DFT results

At the rVV10 level, HfSn2Se6 (space group C2/m) shows a lowest zone-center optical phonon frequency (negative if imaginary) of 23.88 cm⁻¹.